Calculated properties

Rh₂ZrSi₂ in P2₁/m, monoclinic by r²SCAN -> shear modulus of elasticity 68.0 GPa, modulus of elasticity 183 GPa, Poisson's ratio (μ) 0.35, mass per unit volume 7.63 g/cc, bulk modulus (K) 199 GPa, universal anisotropy factor AU 0.56
Nb₃Sb₂Te₅ in I4̄3m, cubic by r²SCAN -> shear modulus of elasticity 70.1 GPa, modulus of elasticity 170 GPa, Poisson's ratio (μ) 0.21, mass per unit volume 7.96 g/cc, bulk modulus (K) 98.3 GPa, universal anisotropy factor AU 0.09
CdHg₄As₂I₄ in P2₁, monoclinic by r2SCAN+rVV10 -> shear modulus of elasticity 6.3 GPa, modulus of elasticity 17.7 GPa, Poisson's ratio (μ) 0.40, mass per unit volume 6.94 g/cc, bulk modulus (K) 27.1 GPa, universal anisotropy factor AU 0.75
Pd₄HfScSi₂ in Amm2, orthorhombic by r²SCAN -> shear modulus of elasticity 68.9 GPa, modulus of elasticity 182 GPa, Poisson's ratio (μ) 0.32, mass per unit volume 9.25 g/cc, bulk modulus (K) 169 GPa, universal anisotropy factor AU 0.84